Computed values

Crystal  Symmetry  Functional  Remark  Result  expt.
ZnCd<sub>2</sub>MgSe<sub>4</sub>  P-42m, tetragonal  PET-OMAD-S (machine-learned potential)  -  Hill-averaged shear modulus G<sub>H</sub> 17.28 GPa; Hill-averaged Young's modulus 46.68 GPa; elastic stiffness c11 66.36 GPa; elastic stiffness c12 45.07 GPa; elastic stiffness c13 45.09 GPa; elastic stiffness c33 64.35 GPa  -
AlRuZr<sub>4</sub>N<sub>2</sub>  P-6m2, hexagonal  PET-MAD-S 1.6 (machine-learned potential)  -  Hill-averaged shear modulus G<sub>H</sub> 91.26 GPa; Hill-averaged Young's modulus 229.7 GPa; elastic stiffness c11 293.8 GPa; elastic stiffness c12 83.25 GPa; elastic stiffness c13 97.27 GPa; elastic stiffness c33 284.9 GPa  -
Sn<sub>3</sub>Fe<sub>6</sub>TiHf<sub>2</sub>  Immm, orthorhombic  PET-OMat-S (machine-learned potential)  -  Hill-averaged shear modulus G<sub>H</sub> 103.7 GPa; Hill-averaged Young's modulus 260.1 GPa; ω<sub>max</sub>(Γ) of the simulation cell 268.6 cm⁻¹; formation energy referenced to the Fm-3m phases of TiFe<sub>2</sub>Sn and HfFe<sub>2</sub>Sn 4.705 meV/atom; Poisson's ratio (Hill) 0.254; longitudinal wave velocity of the polycrystalline aggregate 5.488 km s⁻¹  -
LiInSnTe3Se  P1  PET-OMAD-S (machine-learned potential)  -  Hill-averaged shear modulus G<sub>H</sub> 12.47 GPa; Hill-averaged Young's modulus 31.15 GPa; Poisson's ratio (Hill) 0.249; longitudinal wave velocity of the polycrystalline aggregate 2.661 km s⁻¹; transverse elastic wave velocity in the polycrystal 1.538 km s⁻¹; Debye temperature Θ<sub>D</sub> from the average sound velocity 160.8 K  -
SnBa<sub>2</sub>F<sub>8</sub>  C2/m, monoclinic  PET-MAD-S 1.6 (machine-learned potential)  -  Hill-averaged shear modulus G<sub>H</sub> 13.70 GPa; Hill-averaged Young's modulus 37.62 GPa; ω<sub>max</sub>(Γ) of the simulation cell 593.2 cm⁻¹; Poisson's ratio (Hill) 0.372; longitudinal wave velocity of the polycrystalline aggregate 3.883 km s⁻¹; transverse elastic wave velocity in the polycrystal 1.750 km s⁻¹  -
Nb<sub>4</sub>SiCN<sub>2</sub>  Pmm2, orthorhombic  PBEsol  -  Hill-averaged shear modulus G<sub>H</sub> 106.2 GPa; Hill-averaged Young's modulus 279.2 GPa; Poisson's ratio (Hill) 0.315; longitudinal wave velocity of the polycrystalline aggregate 7.271 km s⁻¹; transverse elastic wave velocity in the polycrystal 3.781 km s⁻¹; Debye temperature Θ<sub>D</sub> from the average sound velocity 545.9 K  -
Al<sub>2</sub>In<sub>4</sub>As<sub>3</sub>Sb<sub>3</sub>  P3m1, trigonal  PET-MAD-S 1.6 (machine-learned potential)  -  Hill-averaged shear modulus G<sub>H</sub> 25.10 GPa; Hill-averaged Young's modulus 64.87 GPa; elastic stiffness c11 85.92 GPa; elastic stiffness c12 33.81 GPa; elastic stiffness c13 31.10 GPa; elastic stiffness c33 105.2 GPa  -
ordered Hf<sub>0.5</sub>Ti<sub>0.5</sub>Al<sub>2</sub>  F-43m, cubic  PET-MAD-S 1.6 (machine-learned potential)  -  Hill-averaged shear modulus G<sub>H</sub> 95.78 GPa; Hill-averaged Young's modulus 222.8 GPa; elastic stiffness c11 244.8 GPa; elastic stiffness c12 43.09 GPa; elastic stiffness c44 92.52 GPa; Poisson's ratio (Hill) 0.163  -
ReTa  Pm-3m, cubic  PBEsol  -  Hill-averaged shear modulus G<sub>H</sub> 152.9 GPa; Hill-averaged Young's modulus 393.2 GPa; elastic stiffness c11 550.0 GPa; elastic stiffness c12 184.4 GPa; elastic stiffness c44 135.6 GPa; Poisson's ratio (Hill) 0.286  -
Sn3PbS8  R-3  PET-OMat-S (machine-learned potential)  -  Hill-averaged shear modulus G<sub>H</sub> 8.87 GPa; Hill-averaged Young's modulus 24.74 GPa; ω<sub>max</sub>(Γ) of the simulation cell 456.6 cm⁻¹; Poisson's ratio (Hill) 0.395; longitudinal wave velocity of the polycrystalline aggregate 3.486 km s⁻¹; transverse elastic wave velocity in the polycrystal 1.455 km s⁻¹  -
ordered HfSi<sub>0.5</sub>Ge<sub>0.5</sub>  Amm2, orthorhombic  PET-OMAD-S (machine-learned potential)  -  Hill-averaged shear modulus G<sub>H</sub> 71.99 GPa; Hill-averaged Young's modulus 183.3 GPa; Poisson's ratio (Hill) 0.273; longitudinal wave velocity of the polycrystalline aggregate 4.581 km s⁻¹; transverse elastic wave velocity in the polycrystal 2.558 km s⁻¹; Debye temperature Θ<sub>D</sub> from the average sound velocity 328.0 K  -
Au<sub>2</sub>Pd<sub>3</sub>Sr  P6/mmm, hexagonal  PET-OMat-S (machine-learned potential)  -  Hill-averaged shear modulus G<sub>H</sub> 41.64 GPa; Hill-averaged Young's modulus 109.6 GPa; elastic stiffness c11 140.4 GPa; elastic stiffness c12 64.43 GPa; elastic stiffness c13 75.13 GPa; elastic stiffness c33 201.4 GPa  -
Zn<sub>5</sub>S<sub>2</sub>Se<sub>2</sub>Te  R3m, rhombohedral  Stillinger-Weber (force field)  -  Hill-averaged shear modulus G<sub>H</sub> 36.38 GPa; Hill-averaged Young's modulus 96.29 GPa; elastic stiffness c11 153.4 GPa; elastic stiffness c12 75.29 GPa; elastic stiffness c13 58.56 GPa; elastic stiffness c33 132.2 GPa  -
SnYN<sub>2</sub>  R-3m, rhombohedral  PET-OMat-S (machine-learned potential)  -  Hill-averaged shear modulus G<sub>H</sub> 60.54 GPa; Hill-averaged Young's modulus 158.1 GPa; elastic stiffness c11 230.9 GPa; elastic stiffness c12 80.04 GPa; elastic stiffness c13 89.53 GPa; elastic stiffness c33 239.4 GPa  -
Hg5BeSe2Te4  P3m1  MACE-MPA-0 (machine-learned potential)  -  Hill-averaged shear modulus G<sub>H</sub> 14.62 GPa; Hill-averaged Young's modulus 39.01 GPa; elastic stiffness c11 59.81 GPa; elastic stiffness c12 29.23 GPa; elastic stiffness c13 24.62 GPa; elastic stiffness c33 76.65 GPa  -
Zn<sub>4</sub>Cd<sub>4</sub>S<sub>5</sub>Se<sub>3</sub>  R3m, rhombohedral  PET-OMAD-S (machine-learned potential)  -  Hill-averaged shear modulus G<sub>H</sub> 21.64 GPa; Hill-averaged Young's modulus 58.13 GPa; elastic stiffness c11 89.38 GPa; elastic stiffness c12 46.88 GPa; elastic stiffness c13 42.53 GPa; elastic stiffness c33 116.2 GPa  -
Sc<sub>2</sub>SeO  R-3m, rhombohedral  MACE-MPA-0 (machine-learned potential)  -  Hill-averaged shear modulus G<sub>H</sub> 53.79 GPa; Hill-averaged Young's modulus 134.8 GPa; elastic stiffness c11 165.1 GPa; elastic stiffness c12 67.29 GPa; elastic stiffness c13 58.05 GPa; elastic stiffness c33 129.9 GPa  -
HgSbAs  R3m  PET-OMat-S (machine-learned potential)  doubtful: it relaxed to a cell whose proportions differ from the given one's by over 8%  Hill-averaged shear modulus G<sub>H</sub> 9.05 GPa; Hill-averaged Young's modulus 22.52 GPa; elastic stiffness c11 48.24 GPa; elastic stiffness c12 16.02 GPa; elastic stiffness c13 8.71 GPa; elastic stiffness c33 10.19 GPa  -
SiC  I2<sub>1</sub>2<sub>1</sub>2<sub>1</sub>, orthorhombic  PET-OMAD-S (machine-learned potential)  -  Hill-averaged shear modulus G<sub>H</sub> 124.6 GPa; Hill-averaged Young's modulus 302.5 GPa; Poisson's ratio (Hill) 0.214; empirical Vickers hardness estimate 18.82 GPa; longitudinal wave velocity of the polycrystalline aggregate 10.59 km s⁻¹; transverse elastic wave velocity in the polycrystal 6.392 km s⁻¹  SiC (4-layer polytype, P63mc): Knoop hardness = 24.47 GPa (ceramic, 300 g load, mixed 4H/6H, powder with 0.22 wt% O); SiC (phase not stated): shear modulus = 174 GPa (ceramic, reaction bonded, density 3210 kg/m3), Young's modulus = 420 GPa (fibre), Poisson's ratio = 0.17 (dense ceramic), longitudinal speed of sound = 12.5 km/s (macroscopically isotropic), transverse speed of sound = 7.57 km/s (typical polycrystalline ceramic, density 3.16 g/cm3)
In4Al2AsBi5  P3m1  PET-MAD-S 1.6 (machine-learned potential)  -  Hill-averaged shear modulus G<sub>H</sub> 21.17 GPa; Hill-averaged Young's modulus 54.25 GPa; elastic stiffness c11 74.39 GPa; elastic stiffness c12 27.49 GPa; elastic stiffness c13 22.54 GPa; elastic stiffness c33 77.71 GPa  -
YRu2Ga2B  P4/mmm  SevenNet-l3i5 (machine-learned potential)  -  Hill-averaged shear modulus G<sub>H</sub> 48.55 GPa; Hill-averaged Young's modulus 130.4 GPa; elastic stiffness c11 268.2 GPa; elastic stiffness c12 95.56 GPa; elastic stiffness c13 81.83 GPa; elastic stiffness c33 206.4 GPa  -
TaLi<sub>3</sub>S<sub>4</sub>  P-43m, cubic  PET-MAD-S 1.6 (machine-learned potential)  -  Hill-averaged shear modulus G<sub>H</sub> 2.88 GPa; Hill-averaged Young's modulus 7.98 GPa; elastic stiffness c11 27.33 GPa; elastic stiffness c12 3.97 GPa; elastic stiffness c44 0.49 GPa; Poisson's ratio (Hill) 0.387  -
HgSnN2  I-42d  optB88-vdW  -  Hill-averaged shear modulus G<sub>H</sub> 40.39 GPa; Hill-averaged Young's modulus 107.3 GPa; elastic stiffness c11 136.3 GPa; elastic stiffness c12 90.48 GPa; elastic stiffness c13 88.80 GPa; elastic stiffness c33 130.2 GPa  -
PtSrSi<sub>3</sub>  I4mm, tetragonal  PET-OMAD-S (machine-learned potential)  -  Hill-averaged shear modulus G<sub>H</sub> 48.36 GPa; Hill-averaged Young's modulus 124.8 GPa; elastic stiffness c11 148.4 GPa; elastic stiffness c12 66.09 GPa; elastic stiffness c13 75.13 GPa; elastic stiffness c33 166.7 GPa  -
K2PdS2  Cmc21  PBEsol  -  Hill-averaged shear modulus G<sub>H</sub> 14.43 GPa; Hill-averaged Young's modulus 38.20 GPa; Poisson's ratio (Hill) 0.324; longitudinal wave velocity of the polycrystalline aggregate 4.036 km s⁻¹; transverse elastic wave velocity in the polycrystal 2.059 km s⁻¹  -
AgNi<sub>2</sub>Pt<sub>3</sub>  P4/mmm, tetragonal  r²SCAN  doubtful  Hill-averaged shear modulus G<sub>H</sub> 72.58 GPa; Hill-averaged Young's modulus 194.5 GPa; elastic stiffness c11 333.4 GPa; elastic stiffness c12 120.6 GPa; elastic stiffness c13 169.0 GPa; elastic stiffness c33 245.9 GPa  -
LuYO<sub>2</sub>H<sub>2</sub>  P-4m2, tetragonal  MACE-MPA-0 (machine-learned potential)  -  Hill-averaged shear modulus G<sub>H</sub> 76.63 GPa; Hill-averaged Young's modulus 194.0 GPa; elastic stiffness c11 236.4 GPa; elastic stiffness c12 96.45 GPa; elastic stiffness c13 78.28 GPa; elastic stiffness c33 264.7 GPa  -
Mg2Cl3Br  Pmm2  rVV10  -  Hill-averaged shear modulus G<sub>H</sub> 7.43 GPa; Hill-averaged Young's modulus 19.67 GPa; Poisson's ratio (Hill) 0.323  -
Zr6CuSi2  P-62m  PBEsol  -  Hill-averaged shear modulus G<sub>H</sub> 55.89 GPa; Hill-averaged Young's modulus 146.3 GPa; elastic stiffness c11 201.4 GPa; elastic stiffness c12 84.03 GPa; elastic stiffness c13 101.4 GPa; elastic stiffness c33 171.7 GPa  -
ZnMg<sub>6</sub>Se<sub>3</sub>Te<sub>4</sub>  R3m, rhombohedral  PET-MAD-S 1.6 (machine-learned potential)  -  Hill-averaged shear modulus G<sub>H</sub> 16.11 GPa; Hill-averaged Young's modulus 42.81 GPa; elastic stiffness c11 67.95 GPa; elastic stiffness c12 30.25 GPa; elastic stiffness c13 26.20 GPa; elastic stiffness c33 73.52 GPa  -
Sn<sub>2</sub>Cd<sub>2</sub>P<sub>3</sub>Sb  C2, monoclinic  PET-OMat-S (machine-learned potential)  -  Hill-averaged shear modulus G<sub>H</sub> 25.15 GPa; Hill-averaged Young's modulus 64.16 GPa; Poisson's ratio (Hill) 0.276; longitudinal wave velocity of the polycrystalline aggregate 4.057 km s⁻¹; transverse elastic wave velocity in the polycrystal 2.258 km s⁻¹; Debye temperature Θ<sub>D</sub> from the average sound velocity 245.1 K  -
PdY<sub>2</sub>Te  R3m, rhombohedral  PET-OMat-S (machine-learned potential)  -  Hill-averaged shear modulus G<sub>H</sub> 26.11 GPa; Hill-averaged Young's modulus 68.57 GPa; elastic stiffness c11 85.35 GPa; elastic stiffness c12 41.30 GPa; elastic stiffness c13 50.40 GPa; elastic stiffness c33 100.9 GPa  -